Simulation summary

| formula | symmetry | system | functional | remark | result |
|---|---|---|---|---|---|
| B-tantalum(V) oxide | - | Sn_{Ta} center | r2SCAN with HSE06 band edges | this method missed its lab check on levels | ZPL position for electron capture by a center of charge 0 3.81 eV; lattice reorganization energy λ (e⁻ capture, initial q = 0) 1.49 eV; average vibrational quantum for electron capture by a centre of charge 0 51 meV; lower-bound estimate of the Huang–Rhys parameter S for electron trapping in charge state 0 29.3; configuration-coordinate crossing-point barrier for electron capture by the 0 charge state 0.90 eV; full width at half maximum of the emission band at room temperature for electron capture at charge 0 0.75 eV |
| solid Ga(C11H22N3Si2)(Me)2 (C11H22N3Si2 has SMILES C[Si](C)(C)[N-]c1cccc(N[Si](C)(C)C)n1) | - | hypothetical molecular crystal, P21/c, primitive cell containing 4 f.u., structure prototype: the Al analog | rev-vdW-DF2 | this method missed its lab check on differences between like compounds; this functional's sublimation energies depend on the pseudopotentials | electronic energy change on sublimation (no vibrational terms) 117.4 kJ/mol; heat of sublimation at 298 K (approximated as static energy − 2RT) 112.5 kJ/mol; crystal dissociation energy into unrelaxed monomers 122.3 kJ/mol; energy of the gas-phase optimised molecule relative to the isolated molecule in its crystal conformation -4.9 kJ/mol |
| amorphous SiO₂ structure of typical density obtained via bond-switching moves | - | one He atom, site of lowest insertion energy in one supercell, nearest atom of the unperturbed glass 2.93 Å from its center, tightest contact He–O 2.94 Å, thermal motion neglected | r2SCAN+rVV10 | the glass is a bond-switching model | highest harmonic frequency of the guest (host atoms fixed) 130 1/cm; 2nd highest harmonic normal-mode frequency of the gas species with the glass network fixed 60 1/cm |
| clean (110) facet of W | - | (cyclopentadienyl)tris(dimethylamido)hafnium adsorbed on a full inhibitor layer of butylphosphonic acid (bound by BuPO3H2 → PC4H10O3* + ½ H2; 5.4 per nm²), less one molecule per cell,, simulation cell cross-section 1.48 nm² | rev-vdW-DF2//r2SCAN+rVV10 | not checked against measurements; the reference layer relaxed to a lower form | energy of molecular adsorption, with negative values meaning bound -0.50 eV |
| cubic titanium(IV) carbide (TiC) | Fm-3m | Mg_{Ti} center | RPBE on r2SCAN geometries | not checked against measurements | heat of solution of magnesium (references: bulk Mg and bulk Ti) 4.48 eV |
| amorphous oxide with a metal composition of In:Ga:Zn = 1:4:1 | - | Ga atom (bonded to 5 O; 2.70 Å from the defect) at an O vacancy holding two H (charge +2; as one H on metal and a hydroxyl; the missing O was bonded to 1 In and 2 Ga; nearest metals Ga at 1.6 Å, Ga at 2.0 Å, In at 2.6 Å, Ga at 3.2 Å and Ga at 3.3 Å) | r2SCAN | such values missed their lab check; a learned potential made the glass | ⁷¹Ga NMR quadrupolar coupling parameter C_Q -24.3 MHz; η (EFG) 0.17 |
| surface decomposition of SiH₃CH₃* to SiH₂CH₃* + H* on the Si termination of TiSi₂(111) in the C54 phase | - | - | harmonic transition-state theory on rev-vdW-DF2 | this method missed its lab check on barriers; only an estimate, as no saddle converged | log10 of the forward rate coefficient in s⁻¹ at 200 °C 11.9; log10 of the forward rate coefficient in s⁻¹ at 300 °C 11.9; log10 of the forward rate coefficient in s⁻¹ at 400 °C 11.9; log10 of the reverse rate constant in s⁻¹ at 300 °C, per site at unit coverages 9.2; log10 of the fraction of gas-phase collisions with the surface that lead to reaction at 300 °C -0.5 |
| aqueous reaction of [WO₂(C₄H₄O₆)(OH)]⁻ with H₂O to give [WO₂(C₄H₃O₆)(OH)(H₂O)]²⁻ and H⁺ | - | ligand, in any protonation state: L-tartrate | r2SCAN-D4/SMD//B3LYP-D4 with 12 explicit outer waters | the same calculation in ωB97M-V/SMD missed its lab check; the method's mean absolute error on like measurements is 2.6 log units | pKa value at 25 °C 3.3 |